Simulation summary

Rb2PdO2 (space group #36)
functional: DFT (LDA)
calculated minimum direct band gap: 1.103 eV

Na2AlGaS4 (space group #82)
functional: r²SCAN+D3(BJ)
remark: without LO-TO splitting
highest Γ-point phonon frequency: 461 1/cm

AgAuS2 (space group C2/m), +1% uniaxial strain along [100]
functional: DFT (LDA)
remark: without LO-TO splitting
highest Γ-point phonon frequency: 320 1/cm

AlB3N4 (space group #6)
functional: DD-PBE0
calculated Eg: 4.4 eV

SeOF2 (space group P1)
functional: DFT (LDA)
remark: without LO-TO splitting
highest Γ-point phonon frequency: 876 1/cm

B5N3AsP (space group Amm2)
functional: DFT (PBEsol)
D(E) averaged from about 0.4 eV below to about 0.4 eV above EF: 0.135 states/eV per atom
Γ-point frequency of the computational cell's topmost phonon branch: 1432 1/cm

Ag3Te2 (space group #99)
functional: SCAN
ΔHf: 0.0 eV atom⁻¹

Sr2PdAgP2 (space group #187)
functional: r²SCAN-L
D(E) averaged from about 0.2 eV below to about 0.2 eV above EF: 0.235 states/eV per atom

TiIrRhPt (space group Pmmm)
functional: DFT (PBEsol)
remark: without LO-TO splitting
highest Γ-point phonon frequency: 225 1/cm

Mg4SSe3 (space group #221), [110] axis strained uniaxially by +0.8%
functional: optPBE-vdW
energy difference ΔE with respect to the unstrained lattice: 0.418 meV/atom
tension-positive uniaxial stress: 0.865 GPa

Zr3Nb2WN6 (space group #156)
functional: DFT (r2SCAN)
volume per atom: 11 Å³ per atom

Ca2Al3Ge (space group P-6m2)
functional: DFT (r2SCAN)
volume per atom: 24 Å³ per atom